Calculated properties

With PET-OMat-S (machine-learned potential), we obtain for SrCaMoAgO6 (Cm) (remark: doubtful: the cell and its end members may not have kept one structure) a ΔH_mix relative to Ca2MoAgO6 (C2/m) and Sr2MoAgO6 (C2/m) of 5.356 meV per atom.